First-principles data

diamond cubic silicon (space group Fd-3m), C at an interstitial site, charge -1, spin 1/2, about Cs symmetry, nucleus: Si with 1 C at 1.80 Å and 3 Si at 2.33 to 2.44 Å, 3.02 Å from the atom with the most spin
functional: HSE06
remark: the isotropic part lacks core polarization
eigenvalue of A(²⁹Si) closest to zero: -67.5 MHz
median-magnitude eigenvalue of A(²⁹Si): -68.4 MHz
largest-magnitude principal component of A(²⁹Si): -71.7 MHz

4H-silicon carbide, Si vacancy complexed with O at an interstitial site, 4H polytype, charge +1, spin 1/2, on the hexagonal site of Si, about Cs symmetry, nucleus: Si with 4 C at 1.87 to 1.98 Å, 3.15 Å from the atom with the most spin
functional: HSE06
remark: a lower, rearranged state exists; the isotropic part lacks core polarization
eigenvalue of A(²⁹Si) closest to zero: 1.74 MHz
median-magnitude eigenvalue of A(²⁹Si): 3.04 MHz
largest-magnitude principal component of A(²⁹Si): 3.11 MHz